PBEsol on r2SCAN geometries gives Zn diffusing by the vacancy mechanism in tetragonal TiAl$_3$ (space group I4/mmm, No. 139) (substituting for Al, as a complex with a vacant Al site) (remark: not checked against measurements; the host rearranges differently round the pair and the lone vacancy) a vacancy–solute binding energy, positive for attraction of 0.18 eV.
ωB97M-V//r2SCAN+rVV10 with a CCSD(T) cluster correction gives the etch step (*O)Si(CH3)3 + H2O(g) → (*O)Si(CH3)2(OH) + CH4(g) (H2O replacing CH3) on α-cristobalite SiO$_2$(101) surface with 2.4 trimethylsiloxy groups/nm² and 2.4 OH/nm² (surface unit cell of 1.63 nm²) (remark: not checked against measurements) an energy of adsorption before the reaction step (negative if bound) of -0.76 eV, an overall reaction energy, separated reactants to separated products of -1.59 eV and a reaction energy to the adsorbed products, referenced to the separated reactants, excluding desorption of -1.56 eV.
r2SCAN+rVV10 gives Al-doped rutile TiO$_2$ with 2 Al replacing Ti and 1 O vacancy per 8 formula units (most stable of the arrangements considered, (101) epilayer, 50% of the pseudomorphic strain on MoO$_2$, symmetry P1, ideal rutile lattice directions) (remark: not checked against measurements; the cell is polar, so this may be a frozen ferroelectric's response; undoped rutile TiO2 comes out much too soft; includes local shifts around the defects) an ionic polarisation (point-charge model, formal valences) of 16.1 μC cm⁻².
transition-state theory on rev-vdW-DF2//r2SCAN+rVV10 gives pyridine adsorbed on bare Mo(110) slab (surface cell area 1.12 nm², p = 10 Pa) (remark: this method missed its lab check on desorption) a log10 θ$_{eq}$ of the intact molecule at 250 °C, neglecting reactions of 0.0.